First-principles data

crystal, system, method, work function [eV]
Se1 Te1 Zr1, "two-dimensional crystal, uniaxial strain εyy = +2%, y in-plane and ⊥ shortest lattice vector", GGA-PBEsol, 4.97
V2MoReS8, "sheet, +3% uniaxial strain in its plane, at right angles to a shortest lattice vector", GGA-PBE, 5.79